Computed values

Formula & Space group & Case & Method & Remark & Net spin moment of the cell [μB] & Largest spin moment on one atom [μB] \\
\hline
titanium orthosilicate & F-43m & neutral vacant Ti site, 24-site supercell & PBEsol+U & - & 4 & 0.811 \\
gallium aluminum nitride Ga3Al5N8 & P3m1 & Pb on the Ga site (site 2 of 3), 16.7% Pb substitution & TPSS & doubtful: the moment doesn't fit the electron count, so bands are partly filled on this k-mesh & 0.812 & 0.262 \\
AlIn4PAs4 & Cm & neutral vacant As site (site 2 of 4), 30-site supercell & r2SCAN meta-GGA & doubtful & 0.111 & 0.017 \\
Si5P6O25 & R-3 & neutral vacant Si site (site 3 of 3), 36-site supercell & RPBE & - & 4 & 0.686 \\
WMoO6 & P4mm & V substituting for W, 1 in 4 & LDA+U & doubtful & 0.021 & 0.002 \\
magnesium tin oxide MgSnO2 & Pm & Ga on the Mg site (site 2 of 3), 1/6 substitution & PBEsol+D3(BJ) & doubtful & 0.001 & 0.000 \\
AlBN2 & P-4m2 & neutral B vacancy, 64-atom cell & TPSS & - & 3 & 0.386 \\
potassium tin chloride KSn2Cl5 & I4/mcm & In on the Sn site, 12.5% In substitution & GGA-PBE & - & 1 & 0.260 \\
rhombohedral aluminum carbide & R-3m & neutral vacant Al site (site 2 of 2), 28-site supercell & LAK & doubtful & 0.366 & 0.196 \\
indium gallium aluminum nitride In3Ga2AlN6 & P3m1 & neutral vacant N site (site 4 of 6), 36-site supercell & GGA-PBEsol & doubtful & 0.125 & 0.007 \\
tin(II) metaphosphate & R3 & Si on the P site (site 1 of 2), 25% Si substitution & PBE+D3(BJ) & - & 1 & 0.132 \\
indium sulfide & R-3c & Ge on the In site, 1/12 substitution & PW91 & doubtful: the moment doesn't fit the electron count, so bands are partly filled on this k-mesh & 0.875 & 0.158 \\